Computed values

compound  system  theory  remark  result
loss of one H atom from adsorbed CHCHCCH to the Ir(100) surface, leaving CHCCHC* and H*  -  optB88-vdW//rev-vdW-DF2  not checked against measurements  energy change of the surface reaction, each species adsorbed on its own 0.24 eV
the reaction SiF2* → SiF* + F* on Co/Si-terminated CoSi2(110)  -  optB88-vdW//rev-vdW-DF2  not checked against measurements  energy change of the surface reaction, each species adsorbed on its own -0.02 eV
loss of one H atom from adsorbed BHCl2 to the Rh(100) surface, leaving BCl2* and H*  -  r2SCAN+rVV10//rev-vdW-DF2  not checked against measurements  energy change of the surface reaction, each species adsorbed on its own -0.31 eV
SiI2N(CH3)2* → N(CH3)2* + SiI2* on Si/Ti-terminated Ti5Si3(0001)  -  rev-vdW-DF2  not checked against measurements; the program warned about an electronic state  energy change of the surface reaction, each species adsorbed on its own -0.25 eV
the reaction CH3CHCH* → CH2CHCH* + H* on Si-terminated Mo5Si3(110)  -  optB88-vdW//rev-vdW-DF2  not checked against measurements  energy change of the surface reaction, each species adsorbed on its own -0.01 eV
the reaction SiH3Cl* → SiH3* + Cl* on Si-terminated NiSi2(111) precovered with 1.7 PF3 per nm²  1.15 nm² cell  RPBE//rev-vdW-DF2  not checked against measurements; an adsorbed state may be short-lived  energy change of the surface reaction, each species adsorbed on its own -0.99 eV
reaction Al(EtCp)(CH3)2* → Al(CH3)2* + (EtCp)* on Al-terminated NiAl(100)  -  r2SCAN+rVV10//rev-vdW-DF2  this method puts whole depositions too far uphill; an adsorbate's ring lies on the surface, and has nearly left its metal  energy change of the surface reaction, each species adsorbed on its own -0.74 eV
BPSG (Si28B6P4O75 model, Si:B:P = 14:3:2)  reaction P-O + HCl → P-Cl + H-O of one molecule with one P-O bond, at one 1.56 Å bond chosen for a low-energy saddle point, where the P under attack has 4 O neighbours and the leaving O has 1 P and 1 Si, its other bond lying at 134° to this one  r2SCAN on r2SCAN+rVV10 geometries  the same calculation in r2SCAN+rVV10 missed its lab check on reaction energies; the glass is a bond-switching model  ΔEr with respect to the isolated gas molecule and the empty glass host (exothermic if < 0) 0.93 eV
reaction CoCp2* → Co(Cp)* + (Cp)* on Co/Si-terminated CoSi(100)  -  rev-vdW-DF2  this method puts whole depositions too far uphill  energy change of the surface reaction, each species adsorbed on its own -1.90 eV
otherwise clean InAs(110)  reaction Cl* + H* → HCl(g) (recombinative desorption) at two bonded surface atoms (In-Cl and As-H), 1.57 nm² cell  r2SCAN+rVV10  not checked against measurements  energy of reaction to the separated products 1.22 eV; surface reaction energy excluding product desorption 0.88 eV; desorption energy of the gaseous product 0.33 eV
α-cristobalite SiO2(101) surface with a coverage of 4.9 F/nm²  etch step (*O)3SiF + ClF3(g) → (*O)2SiF2 + *OClF2 (ClF3 breaking the Si-O back bond), computational cell spanning 1.63 nm² in the surface plane  r2SCAN+rVV10  not checked against measurements  energy of reaction from isolated reactants to product at the most favorable site sampled -0.34 eV
Mo(C6H6)* dissociation into Mo* and C6H6* on O-precovered Mo(321) (16.2 O/nm²)  1.11 nm² of surface per periodic cell  RPBE//rev-vdW-DF2  this method puts whole depositions too far uphill; an adsorbed state may be short-lived  energy change of the surface reaction, each species adsorbed on its own 1.80 eV
otherwise clean GaAs(110), strained by −3.0% in its plane  reaction CH3* + H* → CH4(g) (recombinative desorption) at two bonded surface atoms (Ga-CH3 and As-H), 1.27 nm² cell  rev-vdW-DF2//r2SCAN+rVV10  not checked against measurements  energy of reaction to the separated products -0.37 eV; surface reaction energy excluding product desorption -0.50 eV; desorption energy of the gaseous product 0.13 eV
elementary step SiF2N(CH3)2* → N(CH3)2* + SiF2* over (Ni,Si)-terminated NiSi(010) indexed with b < a < c  -  RPBE//rev-vdW-DF2  not checked against measurements  energy change of the surface reaction, each species adsorbed on its own 0.00 eV
hydroxylated bixbyite In2O3(111), with 3.4 bridging OH per nm²  reaction O-H* + SiH2(NEt2)2 → O-SiH2(NEt2)* + HNEt2 (first ligand exchange), 1.78 nm² cell  RPBE//r2SCAN+rVV10  not checked against measurements  reaction energy with both reactants and products at infinite separation -0.01 eV; reaction energy for the lowest-energy site found, between separated reactants and separated products -0.18 eV; reaction energy ΔE, separated reactants → adsorbed products (before desorption) 0.93 eV; desorption energy of the gaseous product -0.93 eV
PtF6* + B* → PtF5* + BF* step on the (111) surface of Pt  -  optB88-vdW//rev-vdW-DF2  this method puts whole depositions too far uphill  energy change of the surface reaction, each species adsorbed on its own -2.99 eV
reaction Ta((CH3)3CN)(HN(CH3)2)(N(CH3)2)(NH)* → Ta((CH3)3CN)(N(CH3)2)(NH)* + HN(CH3)2* on N-terminated ε-TaN(10-11)  -  RPBE//rev-vdW-DF2  this method puts whole depositions too far uphill  energy change of the surface reaction, each species adsorbed on its own -1.35 eV
CuCl(110)  ligand transfer Cl* + Zn(C2H5)2 → C2H5* + ZnCl(C2H5), which hands C2H5 to a top Cu atom (originally bonded to 3 Cl), simulation cell with a 1.60 nm² cross-section parallel to the surface  rev-vdW-DF2//r2SCAN+rVV10  not checked against measurements; other bonds change too; the product has a lower form; the whole slab distorted, so it may not be the real surface  energy of the separated products relative to the separated reactants 0.58 eV; product desorption energy 0.74 eV
Hf(NH3)Br3* → HfBr3* + NH3* on Hf/N-terminated HfN(100)  -  r2SCAN+rVV10//rev-vdW-DF2  this method puts whole depositions too far uphill  energy change of the surface reaction, each species adsorbed on its own 0.04 eV
Zn2SiO4 with an amorphous structure  reaction Zn-O + HCl → Zn-Cl + H-O of one molecule with one Zn-O bond, attack at the Zn of one ZnO5 unit, on a typical 2 Å bond whose leaving O is shared by 4 Zn at 87°, 119° and 126° to it  r2SCAN on r2SCAN+rVV10 geometries  the same calculation in r2SCAN+rVV10 missed its lab check on reaction energies; a learned potential made the glass; other bonds change too; the search is unsure in glasses with a metal; the molecule falls apart with no barrier; includes a lasting rearrangement of the glass  ΔEr with respect to the isolated gas molecule and the empty glass host (exothermic if < 0) 0.70 eV
TiO2 with an amorphous structure  reaction Ti-O + HCl → Ti-Cl + H-O of one molecule with one Ti-O bond, 3-bond average, typical sites  r2SCAN+rVV10  this method missed its lab check on reaction energies; a learned potential made the glass; the search is unsure in glasses with a metal; many such bonds gave no path; at some sites the attacked bond doesn't fully break  ΔEr with respect to the isolated gas molecule and the empty glass host (exothermic if < 0) 1.13 eV
CF2CCHC(CF2)O* dissociating to CFCCHC(CF2)O* + F* on Al/Cu-terminated θ-CuAl2(101)  -  rev-vdW-DF2  not checked against measurements; the surface itself rearranges  energy change of the surface reaction, each species adsorbed on its own -1.52 eV
hydroxylated (0001) surface of hexagonal La2O3 with 10.0 OH groups per nm²  reaction O-H* + O-AlMe2* → (O)2AlMe* + CH4 (later ligand exchange; following O-H* + AlMe3 → O-AlMe2* + CH4; the grafted Al is bonded to one O and one OH of the surface), cell cross-section 1.20 nm² parallel to the surface  r2SCAN+rVV10  not checked against measurements; may be largely strain; other bonds change too  energy of reaction to the separated products 0.04 eV; surface reaction energy excluding product desorption -0.18 eV; desorption energy of the gaseous product 0.22 eV
surface reaction H2* + Cl* ⟶ HCl* + H* over mixed Al–Sc-terminated Al3Sc(111) with 8.6 nm⁻² of preadsorbed Cl  1.16 nm² of surface per periodic cell  RPBE//rev-vdW-DF2  not checked against measurements  energy change of the surface reaction, each species adsorbed on its own 0.56 eV